{"compound": "the reaction Ru(acac)3* → Ru(acac)2* + acac* on Ru(0001) precovered with 13.2 Al per nm²", "system": "1.59 nm² cell, acac: acetylacetonate", "method": "optB88-vdW//rev-vdW-DF2", "remark": "the same calculation in rev-vdW-DF2 missed its lab check on clean surfaces' barriers; the surface itself rearranges; the search may have missed a lower arrangement of the layer; DFT didn't follow the whole path; the clean surface's value is doubtful", "energy of the transition state less that on the clean surface, both relative to the gas [eV]": 0.33}
{"compound": "H abstraction from CH3CH2OH* to give CH3CH2O* and H* on Mo(110) bearing 1.7 PhEt per nm²", "system": "1.75 nm² cell, PhEt: ethylbenzene", "method": "optB88-vdW//rev-vdW-DF2", "remark": "the same calculation in rev-vdW-DF2 missed its lab check on clean surfaces' barriers; the search may have missed a lower arrangement of the layer; the clean surface's cell may differ in width", "energy of the transition state less that on the clean surface, both relative to the gas [eV]": 0.07}
{"compound": "the reaction H2O* + F* → HF* + OH* on Ir(211) precovered with 12.8 F per nm²", "system": "1.09 nm² cell", "method": "r²SCAN+rVV10//rev-vdW-DF2", "remark": "the same calculation in rev-vdW-DF2 missed its lab check on clean surfaces' barriers; the layer rearranges into a higher form than its reference, and a lower one may exist; it binds differently on the clean surface; the clean surface's value is doubtful", "energy of the transition state less that on the clean surface, both relative to the gas [eV]": 0.76}